CuCoF6 (space group P321) / r²SCAN / density: 4.65 g/cm³ / energy above competing phases: 35 meV/atom / cohesive energy: 3.62 eV/atom
monoclinic Br1 Cl2 Sc2 (space group C2/m) / r2SCAN+rVV10 / magnetic moment: 0.00 μB per atom
RbInSn2Se6 (space group P1) / HSE / calculated band gap: 2.08 eV
tetragonal Cu1 O2 Pt1 (space group I4122) / r²SCAN / largest atomic moment: 0.59 μB / magnetisation: 0.00 T / lead of parallel spins over the best other order: -21 meV per magnetic atom